* tetragonal indium aluminum phosphide InAlP₂ [No. 115], cobalt substitutional on indium, dopant-favourable growth limit, (Δμ_Co, Δμ_In) = (-0.38, -0.1) eV with respect to the elements: r²SCAN with HSE06 band edges (remark: the defect may not keep this charge in a larger cell; an unsure finite-size correction; not checked against measurements) formation energy E_f of the defect with charge -3 for a Fermi level at the top of the valence band 7.91 eV
* InAl3P4 [P-43m], Ir on Al's site, an ordered alloy, with the pure elements as reservoirs: DFT-HSE06 (remark: a hybrid suits this metal reservoir poorly; not checked against measurements) formation energy E_f of the defect with charge -2 for a Fermi level at the top of the valence band 6.29 eV
* monoclinic BiSbTe₃ [No. 10], indium substitutional on antimony, ordered phase of the alloy, optimal growth conditions for incorporation, chemical potentials of -1.02 eV (In) and -0.31 eV (Sb) relative to their elemental references: r²SCAN+rVV10 with HSE06 band edges (remark: an unsure finite-size correction; not checked against measurements) formation energy E_f of the defect with charge 0 for a Fermi level at the top of the valence band 0.17 eV, defect formation energy with EF halfway between the VBM and CBM 0.17 eV
* ZrSiO4 [I41/amd], C on O's site, in the growth that favours it most, with chemical potentials relative to the elements of 0 eV for C and -4.36 eV for O: r²SCAN with HSE06 band edges (remark: an unsure finite-size correction; not checked against measurements) formation energy E_f of the defect with charge +6 for a Fermi level at the top of the valence band -8.68 eV, formation energy E_f of the defect with charge +4 for a Fermi level at the top of the valence band -6.34 eV
* cubic SrTiO3 [Pm-3m], Zn on Ti's site, with the pure elements as reservoirs: DFT-HSE06 (remark: a hybrid suits this metal reservoir poorly; not checked against measurements) formation energy E_f of the defect with charge 0 for a Fermi level at the top of the valence band 8.98 eV
* In3AlAs4 [P-43m], Gd on In's site, an ordered alloy, in the growth that favours it most, with chemical potentials relative to the elements of -2.92 eV for Gd and 0 eV for In: r²SCAN+rVV10 with HSE06 band edges (remark: the defect may not keep this charge in a larger cell; the guest's 4f shell is frozen; not checked against measurements) formation energy E_f of the defect with charge +1 for a Fermi level at the top of the valence band 2.32 eV
* rhombohedral bismuth telluride [No. 166], lithium interstitial, best-case growth conditions for incorporation, μ_Li = -1.54 eV with the elemental standard state as zero: r²SCAN+rVV10 with HSE06 band edges (remark: a lower state may be missing; not checked against measurements) formation energy E_f of the defect with charge +1 for a Fermi level at the top of the valence band -0.29 eV, defect formation energy with EF halfway between the VBM and CBM 0.14 eV
* HZO [No. 2], rhenium substitutional on zirconium, ordered alloy, chemical potentials referenced to the elemental phases: DFT-HSE06 (remark: a hybrid suits this metal reservoir poorly; not checked against measurements) formation energy E_f of the defect with charge -1 for a Fermi level at the top of the valence band 12.40 eV, formation energy E_f of the defect with charge -2 for a Fermi level at the top of the valence band 17.27 eV, formation energy E_f of the defect with charge -4 for a Fermi level at the top of the valence band 27.08 eV
* orthorhombic perovskite PZO [No. 55], iron substitutional on lead, at the 4g position with 4 O nearest neighbors at 2.50 Å on average, using the elemental phases as reservoirs: DFT-HSE06 (remark: a hybrid suits this metal reservoir poorly; not checked against measurements) formation energy E_f of the defect with charge -1 for a Fermi level at the top of the valence band 3.21 eV, formation energy E_f of the defect with charge -3 for a Fermi level at the top of the valence band 10.49 eV
* 2H-tungsten diselenide [No. 194], titanium interstitial, atoms exchanged with reservoirs of the pure elements: DFT-HSE06 (remark: a lower state may be missing; a hybrid suits this metal reservoir poorly; not checked against measurements) formation energy E_f of the defect with charge +2 for a Fermi level at the top of the valence band 0.10 eV
* rhombohedral BTO, iron substitutional on titanium, atoms exchanged with reservoirs of the pure elements: DFT-HSE06 (remark: a hybrid suits this metal reservoir poorly; not checked against measurements) formation energy E_f of the defect with charge -2 for a Fermi level at the top of the valence band 10.12 eV
* α-GeSe [Pnma], Sb on Se's site, with the pure elements as reservoirs: DFT-HSE06 (remark: not checked against measurements) formation energy E_f of the defect with charge +1 for a Fermi level at the top of the valence band 1.71 eV
* galena (lead(II) sulfide) [No. 225], silver interstitial, best-case growth conditions for incorporation, μ_Ag = 0 eV with the elemental standard state as zero: r²SCAN+rVV10 with HSE06 band edges + a hydrogenic model with r²SCAN's band mass (remark: a lower state may be missing; not checked against measurements) formation energy E_f of the defect with charge 0 for a Fermi level at the top of the valence band 1.77 eV
* inverse spinel zinc orthostannate [No. 91], nickel substitutional on tin, dopant-favourable growth limit, (Δμ_Ni, Δμ_Sn) = (-1.42, -3.41) eV with respect to the elements: r²SCAN with HSE06 band edges (remark: a lower state may be missing; not checked against measurements) formation energy E_f of the defect with charge +2 for a Fermi level at the top of the valence band 0.34 eV
* rhombohedral yttrium oxyfluoride [No. 166], rhenium substitutional on yttrium, atoms exchanged with reservoirs of the pure elements: DFT-HSE06 (remark: a hybrid suits this metal reservoir poorly; not checked against measurements) formation energy E_f of the defect with charge 0 for a Fermi level at the top of the valence band 9.84 eV, formation energy E_f of the defect with charge -1 for a Fermi level at the top of the valence band 13.89 eV, formation energy E_f of the defect with charge -2 for a Fermi level at the top of the valence band 19.39 eV, formation energy E_f of the defect with charge -3 for a Fermi level at the top of the valence band 25.29 eV, formation energy E_f of the defect with charge -4 for a Fermi level at the top of the valence band 31.70 eV
* cubic gallium aluminum arsenide Ga₇AlAs₈ [No. 216], magnesium interstitial, ordered alloy, under the most favorable growth conditions for the defect, Δμ_Mg = -0.72 eV relative to the elemental phase: r²SCAN with HSE06 band edges + a hydrogenic model with r²SCAN's band mass (remark: a lower state may be missing; not checked against measurements) formation energy E_f of the defect with charge +1 for a Fermi level at the top of the valence band 1.94 eV, formation energy E_f of the defect with charge 0 for a Fermi level at the top of the valence band 3.42 eV
* tetragonal gallium aluminum antimonide GaAlSb₂ [No. 115], nitrogen substitutional on antimony, ordered phase of the alloy, optimal growth conditions for incorporation, chemical potentials of -2.87 eV (N) and 0 eV (Sb) relative to their elemental references: r²SCAN+rVV10 with HSE06 band edges (remark: not checked against measurements) formation energy E_f of the defect with charge 0 for a Fermi level at the top of the valence band 3.71 eV, formation energy E_f of the defect with charge -1 for a Fermi level at the top of the valence band 4.75 eV, formation energy E_f of the defect with charge -2 for a Fermi level at the top of the valence band 5.83 eV, defect formation energy with EF halfway between the VBM and CBM 3.71 eV
* Mg3CdTe4 [P-43m], Re on Cd's site, an ordered alloy, in the growth that favours it most, with chemical potentials relative to the elements of 0 eV for Re and -0.78 eV for Cd: r²SCAN+rVV10 with HSE06 band edges (remark: an unsure finite-size correction; not checked against measurements) formation energy E_f of the defect with charge +3 for a Fermi level at the top of the valence band 2.15 eV
* cubic magnesium zinc selenide MgZn₃Se₄ [No. 215], antimony substitutional on magnesium, ordered phase of the alloy, optimal growth conditions for incorporation, chemical potentials of 0 eV (Sb) and -2.46 eV (Mg) relative to their elemental references: r²SCAN with HSE06 band edges (remark: the defect may not keep this charge in a larger cell; not checked against measurements) formation energy E_f of the defect with charge -2 for a Fermi level at the top of the valence band 7.77 eV, formation energy E_f of the defect with charge -3 for a Fermi level at the top of the valence band 10.87 eV
* Aurivillius-phase SrBi2Ta2O9 [Cmc21], interstitial Ar, in the growth that favours it most, with chemical potentials relative to the elements of 0 eV for Ar: r²SCAN with HSE06 band edges (remark: a lower state may be missing; the guest may have taken a host atom's site; not checked against measurements) formation energy E_f of the defect with charge +2 for a Fermi level at the top of the valence band 0.62 eV
* luzonite Ga3AlAs4 [P-43m], interstitial Au, an ordered alloy, in the growth that favours it most, with chemical potentials relative to the elements of 0 eV for Au: r²SCAN with HSE06 band edges (remark: a lower state may be missing; not checked against measurements) formation energy E_f of the defect with charge +2 for a Fermi level at the top of the valence band 2.16 eV, formation energy E_f of the defect with charge +1 for a Fermi level at the top of the valence band 1.68 eV, formation energy E_f of the defect with charge 0 for a Fermi level at the top of the valence band 3.16 eV, formation energy E_f of the defect with charge -1 for a Fermi level at the top of the valence band 4.12 eV, defect formation energy with EF halfway between the VBM and CBM 2.52 eV
* rhombohedral LaAlO3 [R-3c], Co on Al's site, in the growth that favours it most, with chemical potentials relative to the elements of 0 eV for Co and -5.19 eV for Al: r²SCAN with HSE06 band edges (remark: not converged with the cell's size; not checked against measurements) formation energy E_f of the defect with charge +2 for a Fermi level at the top of the valence band -1.97 eV
* orthorhombic magnesium zinc oxide MgZnO₂ [No. 26], chromium substitutional on magnesium, ordered phase of the alloy, optimal growth conditions for incorporation, chemical potentials of -1.46 eV (Cr) and -2.66 eV (Mg) relative to their elemental references: r²SCAN with HSE06 band edges (remark: the host itself is unstable; the chemical potentials are unsure; not checked against measurements) formation energy E_f of the defect with charge +2 for a Fermi level at the top of the valence band -3.68 eV, formation energy E_f of the defect with charge +1 for a Fermi level at the top of the valence band -1.51 eV, formation energy E_f of the defect with charge 0 for a Fermi level at the top of the valence band 1.99 eV, defect formation energy with EF halfway between the VBM and CBM 0.19 eV
* Bi3SbTe6 [R-3m], interstitial K, an ordered alloy, in the growth that favours it most, with chemical potentials relative to the elements of -2.13 eV for K: r²SCAN+rVV10 with HSE06 band edges + a hydrogenic model with r²SCAN's band mass (remark: a lower state may be missing; not converged with the cell's size; not checked against measurements) formation energy E_f of the defect with charge 0 for a Fermi level at the top of the valence band 1.70 eV